First-principles data

crystal  space group  theory  remark  highest phonon wavenumber at q = 0 (without LO–TO splitting) [cm⁻¹]
TaCu2Al  P4mm  GGA-PBE  without LO-TO splitting  305